* AuPd12Sn3 [P4/mmm, No. 123], neutral Sn vacancy (site 1 of 2), 32-site supercell: rMS-RPBEl density of states within about 0.4 eV of the Fermi energy 0.869 states/eV per atom
* CoNi6RuSi8 [Pm, No. 6], Ge dopant on a Si site (site 7 of 8), substitution level 1/16: DFT (PBEsol) density of states within about 0.4 eV of the Fermi energy 0.296 states/eV per atom
* CaIn2Ni2 [I4/mmm, No. 139]: WC density of states within about 0.4 eV of the Fermi energy 0.649 states/eV per atom
* BaLaSi2Zn2 [P-3m1, No. 164], Rb dopant on a Ba site, 11.1% Rb substitution: TM density of states within about 0.4 eV of the Fermi energy 0.480 states/eV per atom
* Ba5Ge2Bi [I4/mcm]: DFT (PBEsol) density of states within about 0.4 eV of the Fermi energy 0.562 states/eV per atom
* PtRu2Ta [P4/mmm, No. 123], neutral Ta antisite on the Ru site, 32-site supercell: DFT (PBEsol) density of states within about 0.4 eV of the Fermi energy 0.739 states/eV per atom
* Ge3Ti5 [P63/mcm, No. 193]: rev-vdW-DF2 density of states within about 0.4 eV of the Fermi energy 0.745 states/eV per atom
* SrPt5 [P6/mmm], Ni substituting for Pt (6-fold site), 1 in 30: DFT (PBEsol) density of states within about 0.4 eV of the Fermi energy 0.721 states/eV per atom
* CuMn2S4 [I41/amd, No. 141]: DFT (r2SCAN) density of states within about 0.4 eV of the Fermi energy 0.375 states/eV per atom, electron spin polarization in an energy window around EF 91.96 %, maximum site-projected spin moment 3.649 Bohr magnetons
* Au3Bi5Sb [P31m], neutral Bi vacancy (12-fold site), 27-atom cell: hybrid DFT (HSE06) density of states within about 0.4 eV of the Fermi energy 0.416 states/eV per atom
* CaMgAg6 [Pmm2]: vdW-DF2 density of states within about 0.4 eV of the Fermi energy 0.345 states/eV per atom
* EuRhSi3 [I4mm], neutral Si vacancy (4-fold site), 25-atom cell: hybrid DFT (HSE06) density of states within about 0.4 eV of the Fermi energy 0.349 states/eV per atom, electron spin polarization in an energy window around EF 12.26 %, total spin moment ms of the cell 34.6 Bohr magnetons, maximum site-projected spin moment 6.858 Bohr magnetons
* LaNi4Y2Zn2 [C2/m, No. 12], Ti dopant on an Y site, substitution level 1/8: r2SCAN+SOC density of states within about 0.4 eV of the Fermi energy 0.692 states/eV per atom
* Ag3AuSc2 [P4mm, No. 99], Pb dopant on an Ag site (next to 5 Ag and 5 Sc), substitution level 1/12: AM05 density of states within about 0.4 eV of the Fermi energy 0.348 states/eV per atom
* CaY8 [I4/mmm, No. 139]: DFT (r2SCAN) density of states within about 0.4 eV of the Fermi energy 1.659 states/eV per atom
* Fe3Pt [R-3m], Ag substituting for Pt, 1 in 8: r2SCAN+rVV10 density of states within about 0.4 eV of the Fermi energy 0.568 states/eV per atom, electron spin polarization in an energy window around EF -49.96 %, total spin moment ms of the cell 72.63 Bohr magnetons, maximum site-projected spin moment 3.014 Bohr magnetons
* AuBiNi3Sn2 [P1, No. 1]: DFT (r2SCAN) density of states within about 0.4 eV of the Fermi energy 0.490 states/eV per atom
* AgAu3Ga4Sr2 [C222, No. 21], In dopant on an Au site (5-fold site), substitution level 1/9: r2SCAN+SOC density of states within about 0.4 eV of the Fermi energy 0.409 states/eV per atom
* monoclinic NbTe2 [C2/m], Mg substituting for Nb (site 2 of 2), 1 in 9: DFT (PBEsol) density of states within about 0.4 eV of the Fermi energy 0.522 states/eV per atom
* Co3Ir3Ti2 [R-3m, No. 166]: optB88-vdW density of states within about 0.4 eV of the Fermi energy 1.169 states/eV per atom
* D022 Al3Nb [I4/mmm, No. 139]: r2SCAN+D3(BJ)-ATM density of states within about 0.4 eV of the Fermi energy 0.159 states/eV per atom
* FeAl [Pm-3m], Nb substituting for Fe, 1 in 16: DFT (PBEsol) density of states within about 0.4 eV of the Fermi energy 1.143 states/eV per atom, electron spin polarization in an energy window around EF -40.02 %, total spin moment ms of the cell 6.16 Bohr magnetons, maximum site-projected spin moment 0.561 Bohr magnetons
* Hf3NbMo2N6 [R3], W substituting for Nb, 1 in 4: DFT (PBEsol) density of states within about 0.4 eV of the Fermi energy 0.256 states/eV per atom
* 1T-NbS2 [P-3m1], Mg substituting for Nb, 25% Mg: GFN1-xTB (tight binding) (remark: doubtful: it relaxed to a cell whose proportions differ from the given one's by over 8%) density of states within about 0.4 eV of the Fermi energy 0.842 states/eV per atom
* Ag5Al7 [Pm, No. 6], neutral Ag vacancy (site 3 of 4), 24-site supercell: DFT (PBEsol) density of states within about 0.4 eV of the Fermi energy 0.304 states/eV per atom
* HfMo3V8 [P3m1, No. 156]: rMS-RPBEl density of states within about 0.4 eV of the Fermi energy 0.805 states/eV per atom
* Rh5Sn [Cmmm, No. 65]: HSEsol density of states within about 0.4 eV of the Fermi energy 0.760 states/eV per atom
* HfPd6Zn5 [Cmmm, No. 65]: DFT (r2SCAN) density of states within about 0.4 eV of the Fermi energy 0.316 states/eV per atom
* CuAl2-type FeSn2, Rh dopant on a Fe site, substitution level 1/8: DFT (PBEsol) (remark: not the ground state) density of states within about 0.4 eV of the Fermi energy 0.632 states/eV per atom, electron spin polarization in an energy window around EF -32.18 %, total spin moment ms of the cell 9.142 Bohr magnetons, maximum site-projected spin moment 1.747 Bohr magnetons
* NiPt2Sc4Zn [R-3m, No. 166]: HISS density of states within about 0.4 eV of the Fermi energy 0.456 states/eV per atom
* Ag5Cu4 [C2/m, No. 12]: hybrid DFT (HSE06) density of states within about 0.4 eV of the Fermi energy 0.243 states/eV per atom
* Al2NiO4 [I41/amd, No. 141], As dopant on an Al site, substitution level 1/8: MGGAC density of states within about 0.4 eV of the Fermi energy 0.225 states/eV per atom, electron spin polarization in an energy window around EF -87.07 %, total spin moment ms of the cell 8 Bohr magnetons, maximum site-projected spin moment 1.732 Bohr magnetons